First-principles data

formula, system, functional, remark, initial-state In 1s binding-energy shift (relative to its element's mean in the defect-free film) [eV], initial-state In 1s binding-energy shift (relative to the same atom without the defect) [eV]
amorphous InGaZnO4 (cooled at 3 K/ps), "In atom (with a share of the trapped electrons; neighbours O at 2.17, 2.18, 2.32, 2.37 and 2.44 Å; nearest metal Zn at 2.65 Å; 1.87 Å from the defect) at an O vacancy (charge 0; the missing O was bonded to 2 In, 1 Ga and 1 Zn; nearest metals Zn at 1.5 Å, In at 1.9 Å, Ga at 2.1 Å, In at 3.0 Å and Ga at 3.6 Å)", r2SCAN meta-GGA, not checked against measurements; a learned potential made the glass; includes a lasting rearrangement of the glass; with the core hole its sign may differ, -0.18, -0.13